Simulation summary

formula & space group & case & functional & remark & result & experiment \\
\hline
CuI & F-43m & - & r2SCAN+rVV10 & - & D$_{calc}$ 6.02 g cm⁻³; energy above the convex hull of competing phases 26 meV atom⁻¹; atomization energy per atom 2.96 eV/atom & CuI (marshite, F-43m): density 5.6 g/cm³ (given as specific gravity) \\
KTlSiF6 & F-43m & - & r²SCAN & - & cell volume per atom 15.8 Å³ per atom & - \\
B19 AuTi & #51 & (100) face & r2SCAN+rVV10 & - & workfunction 4.51 eV & - \\
Ca3Y8N9H2 & C2/m & - & r2SCAN+rVV10 & - & enthalpy of formation -1.65 eV/atom & - \\
Nb$_{4}$HfSb$_{3}$Te & #8 & (101) face & RPBE & - & DFT (RPBE) adsorption energy for H* -0.09 eV & - \\
neodymium nickel copper carbide (Nd$_{2}$NiCuC$_{4}$) & #25 & - & r²SCAN & - & D$_{calc}$ 7.05 g cm⁻³; energy above the convex hull of competing phases 70 meV atom⁻¹; D(E$_{F}$) 0.38 per eV per atom & - \\
tetragonal silicon disulfide & - & neutral Si vacancy ($\mathrm{V_{Si}}$) & r²SCAN & - & change in total supercell magnetisation on introducing a vacancy 0.00 μB & - \\
mercury cadmium fluoride (HgCd$_{2}$F$_{6}$) & #139 & - & HSE & - & calculated E$_{g}$ (direct) 4.07 eV & - \\
BN: monolayer hexagonal BN with 3 C added and 2 N removed, structure 0afe86 & - & - & our DFT code (PBEsol) & - & energy relative to the starting structure -3.91 eV & - \\
Si grown at 1200 °C and doped with In to 10^16 cm⁻³ & - & - & our DFT code (r2SCAN) & - & log₁₀ of the hole density in cm⁻³ 15.98; thermal ionisation energy of the acceptor 0.0846 eV & - \\
Na$_{2}$KBN$_{2}$ & #139 & - & r2SCAN+rVV10 & - & total magnetic moment per atom 0.00 μB/atom & - \\
NbN/(AlN)_14/GaN stack (ε = +0%, In in channel plane 4) & - & - & our DFT code (LDA) & planes in order from the GaN & 2DEG density 42.7 10¹²/cm²; mean value of the barrier height 1.65 eV; minimum intralayer buckling δ$_{min}$ of the nitride planes 0.53 Å; depth of the channel electron gas 7.22 Å; subband splitting ΔE 0.987 eV & - \\
CdRh2S4 & Fd-3m & - & HSE & - & calculated E$_{gap}$ 1.94 eV & - \\
vanadium iridium germanide (VIrGe) & #62 & - & r²SCAN & - & total magnetic moment per atom 0.00 μB/atom & - \\
Mo$_{3}$Be intermetallic & #223 & - & r²SCAN & - & cell volume per atom 14.0 Å³ per atom & - \\
CN|Si3|F with 10×10¹² electrons per cm² & - & - & VASP (PBE, rigid bands) & - & Stark contribution to the band-gap shift -44 meV; gate voltage -2.45 V; CET 1.79 nm & - \\